## Ir3 Mg2 Si1 (Cmmm, #65)
r2SCAN results
nearest neighbours (Ir–Si): 2.46 Å
nearest neighbours (Mg–Ir): 2.65 Å